[SevenNet-l3i5 (machine-learned potential)] MnGe₄Se₅ [I4]: mean atomic volume = 22.8 Å^3/atom
[PET-OMAD-S+D3(BJ) (machine-learned potential)] LiAlSe2 [Pna21]: mean atomic volume = 22.0 Å^3/atom
[r2SCAN meta-GGA] IrCo₆Ni₅ [Immm]: mean atomic volume = 11.0 Å^3/atom
[EAM (force field)] MoPd5 [P-62m]: mean atomic volume = 15.4 Å^3/atom